{"compound": "Fe2GeSi", "space_group": "P21", "method": "r²SCAN", "mean atomic volume [A^3/atom]": 11.9}
{"compound": "LiBaIn3N4", "space_group": "Cm, #8", "method": "r2SCANh", "E_f [eV per atom]": -0.32}